{"compound": "Cd2SeS", "space_group": "P-4m2", "system": "F_Se center", "method": "HSE06", "(+1/0) donor level above the valence band [eV]": 1.74, "(+1/0) donor level below the conduction band [eV]": 0.02}
{"compound": "Zn2SnSe4", "space_group": "I-4", "system": "Se_i center", "method": "r²SCAN+rVV10 with HSE06 band edges", "(+2/+1) double donor level above the valence band [eV]": 0.52, "(+2/+1) double donor level below the conduction band [eV]": 1.25, "(+1/0) donor level above the valence band [eV]": 0.53, "(+1/0) donor level below the conduction band [eV]": 1.24}
{"compound": "SrIn2P2", "space_group": "P63/mmc", "system": "Si_P center", "method": "r²SCAN+rVV10 with HSE06 band edges", "(0/-1) acceptor level above the valence band [eV]": 0.01, "(0/-1) acceptor level below the conduction band [eV]": 1.01}
{"compound": "CaTi2O5", "space_group": "Pbam", "system": "Ti_i center", "method": "r²SCAN with HSE06 band edges", "remark": "further charges may be stable", "(+4/+3) transition level above the valence band [eV]": 2.82, "(+4/+3) transition level below the conduction band [eV]": 1.48, "(+3/+2) triple donor level above the valence band [eV]": 3.22, "(+3/+2) triple donor level below the conduction band [eV]": 1.07}